LAK on r2SCAN geometries run on amorphous In-Ga oxide (In:Ga = 1:5), O atom (bonded to 1 In and 2 Ga; 3.56 Å from the defect) at interstitial H (charge -1; as a hydroxyl; nearest metals Ga at 2.6 Å, In at 2.7 Å, Ga at 2.8 Å, Ga at 2.9 Å and Ga at 3.2 Å) (remark: such values missed their lab check; a learned potential made the glass; metals trap two of the electrons, and in HSE06 such forms are almost never as stable as charge +1; includes a lasting rearrangement of the glass) finished: quadrupole coupling C_Q of ¹⁷O = -3.86 MHz
RPBE//rev-vdW-DF2 run on reaction SiH3N(CH3)2* → N(CH3)2* + SiH3* on Si-terminated IrSi(011) (axes b < a < c) precovered with 5.1 F per nm², 1.57 nm² cell (remark: the surface itself rearranges; only an estimate, as no saddle converged; the clean surface's value is doubtful) finished: energy of the transition state less that on the clean surface, both relative to the gas = 1.25 eV
rev-vdW-DF2 run on bare Ni(111), ordered monolayer of the thiol C11H24S (R-SH → RS* + ½ H2, R = undecyl), 5.5 molecules per nm², 2 per cell (remark: this kind of calculation missed its lab check; such tilts were far too large) finished: mean tilt of the tails from the surface normal = 20.5 degrees
HSE06 + one-dimensional multiphonon theory run on monoclinic HfO2, V_O–C_O complex, on the O site with 4 Hf neighbours at a mean 2.20 Å and the O site with 3 Hf neighbours at a mean 2.08 Å, net spin 0 μB at charge +2 and 1 μB at charge +1, in a metastable form at charge +1 (remark: it has rearranged away from the named sites; one charge is never the lowest (negative U); one vibration describes it poorly; from an extrapolated curve; near or past the s-wave limit, so it only shows fast capture; such values missed their lab check badly, and real capture can be far faster) finished: direct multiphonon capture cross-section at 300 K (electron capture at charge +2) = 2.9e-13 cm², direct multiphonon capture cross-section at 150 K (electron capture at charge +2) = 5.7e-13 cm², direct multiphonon capture cross-section at 450 K (electron capture at charge +2) = 1.9e-13 cm², direct multiphonon capture coefficient at 300 K (electron capture at charge +2) = 2.7e-06 cm³/s, activation energy of the capture cross-section near 300 K (electron capture at charge +2) = -0.03 eV
rev-vdW-DF2 run on the reaction RuOF4* → RuF4* + O* on Ru(0001) precovered with 15.7 Zn per nm², 1.02 nm² cell (remark: this method missed its lab check on clean surfaces' barriers; an adsorbed state may be short-lived; the barrier may be far too high, as the path may not begin at the reactant's lowest pose) finished: activation barrier from the adsorbed reactant = 0.44 eV
r2SCAN run on V2AlC in P63/mmc, Ni migration by the interstitial mechanism finished: magnetic moment of Ni (at the transition state) = 0 μB, relaxation volume (at the transition state) = 11.7 Å³, shortest Ni-Al distance (at the transition state) = 2.10 Å, shortest Ni-V distance (at the transition state) = 2.36 Å
HSE06 ΔSCF on r2SCAN geometries run on a-Ga2O3, O atom (neighbours Ga at 1.82 Å (which has 4 O), Ga at 1.88 Å (5 O), Ga at 1.93 Å (4 O); 2.4 Å from the defect) at an O vacancy holding one H (charge -1; as H on metal; the missing O was bonded to 3 Ga; nearest metals Ga at 1.4 Å, Ga at 1.5 Å, Ga at 2.6 Å, Ga at 2.8 Å and Ga at 3.4 Å) (remark: not checked against measurements; a learned potential made the glass; the structure isn't a minimum in HSE06; metals trap two of the electrons; without the cell's charged background, about 0.2 eV higher per unit of positive charge) finished: core-level O 1s binding-energy shift (relative to its element's mean in the defect-free film) = -0.09 eV
PBEsol on r2SCAN+rVV10 geometries run on vacuum-separated Hf0.5Zr0.5O2 (101) slab containing 5 cation planes and constructed from the tetragonal structure (space group P42/nmc), indexed on a 3.6 × 3.6 × 5.2 Å cell, Hf and Zr in alternate planes, with 2 × (O replaced by NH) on each face per 45 Å² cell (remark: not checked against measurements; the bare film is only metastable) finished: energy change from the bare film (per O replaced by NH, taking up NH3 and giving off H2O, negative if favorable) = 0.931 eV
B2GP-PLYP-D3(BJ)//ωB97X-D3(BJ) run on gas-phase dissociative electron attachment e⁻ + SbCl2(OtBu) → SbCl(OtBu)⁻ + Cl (remark: not checked against measurements) finished: thermochemical threshold energy at 0 K = 2.00 eV
binary-encounter-Bethe (BEB) theory on G0W0 levels//ωB97X-D3(BJ) run on gaseous SiF3(NMe2), name: (dimethylamino)trifluorosilane (remark: this method missed its lab check) finished: peak total electron-impact ionization cross section = 13.3 Å²
ωB97M-V//ωB97X-D3(BJ) run on vapor-phase conversion of SnCl4 and Ga(CH3)3 into Sn(CH3)Cl3 and Ga(CH3)2Cl by exchange of ligands (remark: not checked against measurements) finished: reaction enthalpy at 298 K = -83.1 kJ/mol, Gibbs energy of reaction at 100 °C and 1 bar = -89.3 kJ/mol, Gibbs energy of reaction at 200 °C and 1 bar = -91.1 kJ/mol, Gibbs energy of reaction at 300 °C and 1 bar = -92.8 kJ/mol, Gibbs energy of reaction at 400 °C and 1 bar = -94.6 kJ/mol
r2SCAN + T-matrix and Boltzmann transport run on GaSb, H_Sb, neutral, H relaxed off the site, like an interstitial beside a vacancy, 1e20 defects/cm³ (remark: this method missed its lab check; rough, as an atom is too loosely held to be harmonic) finished: mean phonon-defect scattering rate (0.5 THz) = 1.2 ns⁻¹, mean phonon-defect scattering rate (1 THz) = 44 ns⁻¹, mean phonon-defect scattering rate (1.5 THz) = 94 ns⁻¹, mean phonon-defect scattering rate (2 THz) = 100 ns⁻¹, mean phonon-defect scattering rate (3 THz) = 180 ns⁻¹
r2SCAN-D4/SMD//B3LYP-D4 run on aqueous AlF2(H2O)-NHAl(OH)2(H2O) + H3PO4 reaction (Al–N cleavage, AlN cluster model), 3 further explicit waters, etchant at 1 mol/L, a path on which the metal first binds the new group (remark: this method missed its lab check; no saddle was found, so a constrained structure stands in for it; includes the metal's uptake of water; the metal may hold too few waters; forms with a further bridge, which can be much lower, were left out) finished: Gibbs energy of the second transition state relative to the separated reactants (Al-N breaks, 25 °C) = -3.8 kJ/mol
r2SCAN+rVV10 run on Ta(NtBu)(NEt2)3 adsorbed on Ge(100)-(2×1), with one H on each dimer atom, coverage 0.39 per nm², intact (remark: not checked against measurements) finished: adsorption energy (negative if bound) = -0.81 eV
r2SCAN+rVV10//rev-vdW-DF2 run on reaction cyclo[C(CH2CH3)CH2CH2CHCH]* → EtCpH* + H* on Al-terminated NiAl(100), EtCpH: 1-ethylcyclopentadiene (remark: not checked against measurements) finished: reaction energy (each species adsorbed separately) = -0.41 eV
RPBE//rev-vdW-DF2 run on adsorbed H2 on the Si-terminated (110) surface of Mo3Si at a preadsorbed Si coverage of 14.8 atoms nm⁻², 1.35 nm² cell (remark: the same calculation in rev-vdW-DF2 missed its lab check on clean surfaces; the layer has a lower arrangement that the search missed) finished: adsorption energy (negative if bound) = 0.02 eV
HISS run on substitutional N at the O site in a-InGaZnO with In:Ga:Zn = 1:1:2, at an O site originally bonded to Zn at 1.98 Å, In at 2.11 Å, Zn at 2.13 Å, In at 2.21 Å (remark: a learned potential made the glass; not checked against measurements, and a related check on crystals missed; one site in one model) finished: reaction energy of filling the O vacancy (negative if favourable) (from ½N2, charge +2 when empty and -1 when filled, Fermi level at the conduction band minimum) = -1.37 eV
rev-vdW-DF2 run on AlH(iPr-amd) adsorbed on Al/Cu-terminated η2-CuAl(001) (axes b < c < a), iPr-amd: N,N'-diisopropylacetamidinate finished: shortest bond from adsorbate Al to surface Cu = 2.37 Å, shortest bond from adsorbate Al to surface Al = 2.89 Å, shortest bond from adsorbate C to surface Al = 2.10 Å, shortest bond from adsorbate N to surface Al = 2.01 Å, Al-C bond length within the adsorbate = 2.51 Å, longest C-C bond length within the adsorbate = 1.53 Å
LAK on r2SCAN geometries run on amorphous In-Ga-Zn-O (In:Ga:Zn = 1:3:6), Zn atom (bonded to 4 O; 3.27 Å from the defect) at an O vacancy with one H 3.7 Å away (charge -1; as H on metal; the missing O was bonded to 1 Ga and 3 Zn; the metals nearest to the vacant site are Ga at 1.3 Å, Ga at 1.7 Å, Zn at 2.3 Å, Zn at 3.3 Å and Zn at 3.4 Å) (remark: such values missed their lab check; a learned potential made the glass; metals trap two of the electrons, and in HSE06 such forms are almost never as stable as charge +1) finished: quadrupole coupling C_Q of ⁶⁷Zn = -16.1 MHz
LAK on r2SCAN geometries run on amorphous In-Ga-Zn-O (In:Ga:Zn = 3:1:1), In atom (bonded to 5 O; 3.71 Å from the defect) at an O vacancy holding one H (charge +1; as H on metal; the missing O was bonded to 3 In; nearest metals In at 2.0 Å, In at 2.1 Å, In at 2.3 Å, Zn at 2.8 Å and Ga at 3.3 Å) (remark: such values missed their lab check, which had only other elements; a learned potential made the glass; includes a lasting rearrangement of the glass) finished: quadrupole coupling C_Q of ¹¹⁵In = 238 MHz
r2SCAN on HSE06 geometries run on alpha-Al2O3 in R-3c, Ca on Al's site next to La on Al's site, charge 0, spin 1/2, about C1 symmetry, nucleus: Al with 6 O at 1.86 to 1.99 Å, 1.86 Å from the atom with the most spin (remark: the isotropic part lacks core polarization) finished: isotropic ²⁷Al hyperfine coupling a = -10.8 MHz, axial ²⁷Al hyperfine coupling b (A∥ = a + 2b) = 0.61 MHz
r2SCAN run on amorphous ternary oxide containing indium and zinc in a mole ratio of 1 to 5, Zn atom (bonded to 4 O at 1.94 to 2.00 Å) (the lower in coupling of 2 such), defect-free, quenched sample 3 (remark: such values missed their lab check; a learned potential made the glass) finished: quadrupole coupling C_Q of ⁶⁷Zn = -10.6 MHz, field-gradient asymmetry η = 0.84
r2SCAN+rVV10 on r2SCAN geometries run on an extra Ge atom in organosilicate glass (SiCOH) with one methyl group to each Si, charge +2, Fermi level at mid-gap, mean over cells' lowest sites (remark: not checked against measurements; the glass is a bond-switching model) finished: solution energy (against bulk Ge) = 4.74 eV, solution energy (against a free Ge atom) = 0.69 eV
r2SCAN + one-dimensional multiphonon theory with HSE06 coupling run on Si2N2O in Cmc21, Bi on Si's site, net spin 1 μB at charge 0 and 0 μB at charge -1 (remark: other routes probably dominate; depends on where the coupling is taken; such values missed their lab check badly, and real capture can be far faster) finished: direct multiphonon capture cross-section at 300 K (hole capture at charge -1) = 8e-15 cm²
r2SCAN run on Ni2Al3 in P-3m1, free-standing (11-20) slab, 1 nm thick,, 5 atomic layers finished: density of states at the Fermi level = 0.352 states/(eV atom)
r2SCAN run on Ta5N6 in P63/mcm, bound O–vacancy pair, with the vacancy on the N site,, O next to 5 Ta and 1 N (remark: the real crystal is probably full of vacancies, unlike this ideal one) finished: shortest O-Ta distance = 2.21 Å, shortest O-N distance = 2.66 Å, distance of O from the nearest ideal N site (a vacated one) = 0.04 Å
RPBE-D3//r2SCAN+rVV10 run on TaCl5 + clean bixbyite In2O3(111) system, coverage 0.56 per nm², reacted: split into TaCl4 (on In and O) and Cl (on In), 1 Ta-Cl bond opened (remark: not checked against measurements; other products may be lower) finished: reactive adsorption energy from the gas (negative if exothermic) = -2.87 eV
harmonic transition-state theory on r2SCAN+rVV10//rev-vdW-DF2 run on surface reaction CH3CH2I_ads → CH2CH2I_ads + H_ads on Mo(110) with 1.7 × 10¹⁴ cm⁻² of preadsorbed C6H6, 1.75 nm² cell (remark: the same calculation in rev-vdW-DF2 missed its lab check on clean surfaces' barriers; any barrier to entering the layer is left out; the saddle is mainly another motion than the bond's breaking; may be too fast, as any rise to the separated fragments isn't counted; a reactant or product has no intact minimum; further bonds break past the saddle) finished: log10 of the reaction probability per collision from the gas (300 °C, if the layer doesn't block it) = 0.0
PBEsol on rescaled r2SCAN geometries run on MoSi2 in I4/mmm, free-standing (001) slab, 1.17 nm thick,, 9 atomic layers, both faces Si-terminated and cut 1.29 Å above the next Mo layer, with 9.7 N atoms/nm² adsorbed in an ordered layer on the top face finished: density of states at the Fermi level (per atom of the conductor) = 0.386 states/(eV atom)
r2SCAN run on monoclinic (P21/c) ZrO2 with Ga on 6.25% of the cation sites and compensating vacancies on 1.56% of the O sites, clamped to the polar phase's (001) plane at +1% biaxial strain, in its own lowest orientation, one quasi-random Zr30Ga2O63 cell (remark: not checked against measurements) finished: energy relative to the polar Pca21 film = -45.1 meV per formula unit
rev-vdW-DF2 run on the reaction SiF2N(CH3)2* → SiFN(CH3)2* + F* on Co/Si-terminated CoSi2(110) (remark: this method missed its lab check) finished: activation barrier from the adsorbed reactant = 0.66 eV
r2SCAN on r2SCAN+rVV10 geometries run on bare α-quartz SiO2(0001), closed by siloxane bridges, Al atom (bonded to 2 C and Cl, and to O of the surface) of intact adsorbed AlMe2Cl, coverage 0.70 per nm² finished: Bader charge of Al (ground state) = 2.31 e, Bader charge of Al (with the core hole, counting its charge) = 2.39 e, adsorbate's gain of Bader electrons with the core hole (which overstates the charge transfer) = 0.11